Task: estimate the rev-vdW-DF2//r2SCAN+rVV10 result for the removal of one surface atom as SiF4(g) on rearranged form of amorphous Si3N4 with F and NH, after replacing 1.7 N per nm² by 3 F each (1.16 nm² cell) (remark: not checked against measurements; a rebuilt layer, which a real surface needn't reach; an upper bound; one patch of a glass that a learned potential made).
Answer: E_removal (easiest site found, any ligands from the surface) 4.66 eV

Task: estimate the RPBE//r2SCAN+rVV10 result for the removal of one surface atom as Cu(g) on N/Cu(110) with 8.4 N atoms nm⁻² adsorbed on the originally clean surface (0.72 nm² surface cell) (remark: not checked against measurements; a rebuilt layer, which a real surface needn't reach; an upper bound).
Answer: E_removal (easiest site found, any ligands from the surface) 3.31 eV

Q: What does r2SCAN+rVV10 give for the removal of one surface atom as TiF4(g) on rearranged form of fluorinated rutile TiO2(110), with terminal F and bridging F, after replacing 5.2 O per nm² by 2 F each (1.15 nm² surface cell) (remark: not checked against measurements; a rebuilt layer, which a real surface needn't reach; an upper bound; sensitive to the slab's thickness)?
A: The E_removal (easiest site found, any ligands from the surface) is 0.83 eV.

Q: What does rev-vdW-DF2//r2SCAN+rVV10 give for the removal of one surface atom as SiF3(g) on initially bare Si0.5Ge0.5(100), with buckled dimers (p(2×2)), after adsorbing 13.1 F per nm² (1.23 nm² cell) (remark: not checked against measurements; a rebuilt layer, which a real surface needn't reach; an upper bound; one random arrangement of the alloy)?
A: The E_removal (easiest site found, any ligands from the surface) is 2.61 eV.

Task: estimate the r2SCAN+rVV10 result for the removal of one surface atom as InH(g) on clean InP(110) surface after uptake of 5.4 H atoms/nm² (1.47 nm² surface cell) (remark: not checked against measurements; an upper bound).
Answer: E_removal (easiest site found, any ligands from the surface) 4.05 eV

Q: What does r2SCAN+rVV10 give for the removal of one surface atom as TiF(g) on TiN(100), bare before modification, with each of 1.4 N per nm² replaced by 3 F (0.71 nm² surface cell) (remark: not checked against measurements; an upper bound)?
A: The E_removal (easiest site found, any ligands from the surface) is 6.72 eV.

Q: What does rev-vdW-DF2//r2SCAN+rVV10 give for the removal of one surface atom as Mo(g) on H/Mo(110) with 3.6 H atoms nm⁻² adsorbed on the originally clean surface (0.84 nm² surface cell) (remark: not checked against measurements; an upper bound)?
A: The E_removal (easiest site found, any ligands from the surface) is 8.17 eV.

Q: What does RPBE//r2SCAN+rVV10 give for the removal of one surface atom as H2O(g) on initially bare wurtzite ZnO(10-10) slab with 4.5 adsorbed HF per nm² (1.34 nm² surface cell) (remark: not checked against measurements; a rebuilt layer, which a real surface needn't reach; an upper bound)?
A: The E_removal (easiest site found, any ligands from the surface) is 1.03 eV.